With HSE06 hybrid DFT, we obtain for the (100) surface of Ta3W2Mo in P2/m (8.4 Å slab) (remark: doubtful: it includes the strain energy of another functional's geometry) a surface energy γ of 3.5 J m⁻².
With r2SCAN meta-GGA, we obtain for the (110) surface of WFe5Al4 in P4/mmm (8.1 Å film) a surface energy γ of 1.6 J m⁻².
Calculations on the (100) surface of UIr2Si2 in P4/nmm (6.1 Å slab) with MACE-MPA-0 (machine-learned potential) (remark: not the ground state) yield a surface energy γ of 1.8 J m⁻².
With HSE12s, we obtain for the (110) surface of BaYAgSe3 in Cmcm (8.1 Å slab) (remark: doubtful: it includes the strain energy of another functional's geometry) a surface energy γ of 0.5 J m⁻².
With HSE06 hybrid DFT, we obtain for the (001) surface of HoAu2 in I4/mmm (4.5 Å film) (remark: doubtful: it includes the strain energy of another functional's geometry) a surface energy γ of 1.1 J m⁻².
Calculations on the (100) surface of YCo2Ge2 in P4/nmm (4.0 Å slab) with DFT (PBEsol) yield a surface energy γ of 1.6 J m⁻².
Calculations on the (001) surface of Au6AgIn3 in P2_1/m (10.1 Å slab) with HSE06 hybrid DFT (remark: doubtful: it includes the strain energy of another functional's geometry) yield a surface energy γ of 0.6 J m⁻².
With PET-OMat-S (machine-learned potential), we obtain for the (001) surface of NiCu in C2/m (15.4 Å slab) a surface energy γ of 2.2 J m⁻².
Calculations on the (110) surface of LiCdBO3 in P-1 (8.8 Å film) with GAM (remark: doubtful: it includes the strain energy of another functional's geometry) yield a surface energy γ of 1.0 J m⁻².
Calculations on the (010) surface of In2MnNiO6 in P2_1/c (8.0 Å slab) with r2SCAN+rVV10 yield a surface energy γ of 1.8 J m⁻².
With SevenNet-0 (machine-learned potential), we obtain for the (11-20) surface of CaAg2S2 in P-3m1 (10.3 Å slab) a surface energy γ of 0.5 J m⁻².
With HSE06 hybrid DFT, we obtain for the (010) surface of Cs2CdAsH in P21/m (6.7 Å film) a surface energy γ of 0.3 J m⁻².
Calculations on the (110) surface of CoCu3Al4 in P4/mmm (6.2 Å film) with r2SCAN+rVV10 yield a surface energy γ of 1.6 J m⁻².
With HSE06 hybrid DFT, we obtain for the (100) surface of Ag4Al5 in P-1 (12.1 Å slab) (remark: doubtful: it includes the strain energy of another functional's geometry) a surface energy γ of 1.0 J m⁻².
Calculations on the (001) surface of TaSi in P213 (10.0 Å film) with r2SCAN meta-GGA yield a surface energy γ of 2.3 J m⁻².
Calculations on the (101) surface of Zr5MoRh4 in P4/mmm (12.9 Å slab) with r2SCAN meta-GGA yield a surface energy γ of 2.3 J m⁻².
Calculations on the (11-20) surface of TaNb2VN4 in P-6m2 (4.3 Å slab) with HSE06 hybrid DFT (remark: doubtful: it includes the strain energy of another functional's geometry) yield a surface energy γ of 3.4 J m⁻².
Calculations on the (001) surface of LiRuO3 in Pnma (7.5 Å film) with DFT (PBEsol) yield a surface energy γ of 1.1 J m⁻².
With r2SCAN meta-GGA, we obtain for the (10-10) surface of SrAu2Cu in R-3m (7.7 Å slab) a surface energy γ of 1.0 J m⁻².
Calculations on the (100) surface of MgHg2Zn2Se5 in I-4m2 (8.3 Å slab) with r2SCAN+D4 yield a surface energy γ of 0.4 J m⁻².
With MACE-MPA-0 (machine-learned potential), we obtain for the (11-20) surface of NaLuSe2 in R-3m (10.0 Å slab) a surface energy γ of 0.7 J m⁻².
With DFT (PBEsol), we obtain for the (001) surface of orthorhombic calcium zirconium trioxide (8.3 Å slab) a surface energy γ of 1.3 J m⁻².
Calculations on the (10-11) surface of Pd2Te3 in R-3c (5.8 Å slab) with PET-MAD-S 1.6 (machine-learned potential) yield a surface energy γ of 0.5 J m⁻².
Calculations on the (111) surface of Rh3Sn in Pm-3m (4.5 Å slab) with HSE06 hybrid DFT (remark: doubtful: it includes the strain energy of another functional's geometry) yield a surface energy γ of 1.6 J m⁻².
Calculations on the (100) surface of ordered Cd0.4Zn0.6Se in I-4m2 (4.1 Å slab) with r2SCAN+D3(BJ)-ATM (remark: doubtful: it includes the strain energy of another functional's geometry) yield a surface energy γ of 0.4 J m⁻².
With vdW-DF3-opt2, we obtain for the (110) surface of Hf2Mo2C3 in C2/m (9.0 Å slab) (remark: doubtful: it includes the strain energy of another functional's geometry) a surface energy γ of 3.1 J m⁻².
Calculations on the (10-10) surface of CdO in P63/m (12.3 Å film) with r2SCAN meta-GGA yield a surface energy γ of 0.6 J m⁻². When CdO (Fm-3m) is measured, the mean surface energy is 0.5 J/m² (rough surface enthalpy from heat of dissolution of powder, heat of solution calorimetry).
Calculations on the (100) surface of Ti3Al (trititanium aluminide) in I4/mmm (3.9 Å slab) with HSE06 hybrid DFT (remark: doubtful: it includes the strain energy of another functional's geometry) yield a surface energy γ of 1.8 J m⁻².
Calculations on the (101) surface of rutile tungsten(IV) oxide (4.7 Å slab) with rev-vdW-DF2 (remark: doubtful: it includes the strain energy of another functional's geometry) yield a surface energy γ of 1.5 J m⁻².
With PET-OMat-S (machine-learned potential), we obtain for the (110) surface of Y8C4Bi in C2/m (3.5 Å film) a surface energy γ of 0.8 J m⁻².
Calculations on the (10-10) surface of ThPtIn in P-62m (13.0 Å slab) with PET-OMat-S (machine-learned potential) yield a surface energy γ of 1.2 J m⁻².
With DFT (PBEsol), we obtain for the (100) surface of YbNi2P2 in I4/mmm (7.7 Å slab) a surface energy γ of 1.7 J m⁻².